Simulation summary

We ran DFT-HSE06 on MnIn2Br4 (Fddd) and found that its calculated band gap is 3.39 eV. We ran r2SCAN+U on manganese chromate (C2/m) and found that its calculated band gap is 1.37 eV. When RhNb3(PO4)6 (R3) is calculated with DFT-HSE06, the calculated band gap is 3.35 eV. We ran DFT-r2SCAN on Zr3CoRu2 (P4/mmm) and found that its calculated band gap is 0.00 eV. We ran DFT-HSE06 on CsTl2BS3 (P21/m) and found that its calculated band gap is 2.51 eV. When Rb4CuAgP2 (C2/m) is calculated with DFT-HSE06, the calculated band gap is 1.83 eV. We ran DFT-HSE06 on barium chlorapatite (Ba5(PO4)3Cl) and found that its calculated band gap is 6.84 eV. When C12H30IKN6O6 (R-3) is calculated with DFT-HSE06, the calculated band gap is 4.90 eV. When CaAu6Ga4 (P-6) is calculated with DFT-r2SCAN, the calculated band gap is 0.00 eV. We ran DFT-HSE06 on Na3Si3N5 (P-1) and found that its calculated band gap is 4.30 eV. When C13H12ClN3O4 (C2/c) is calculated with DFT-HSE06, the calculated band gap is 2.50 eV. We ran DFT-HSE06 on RbLi2TeCl (I4mm) and found that its calculated band gap is 3.05 eV.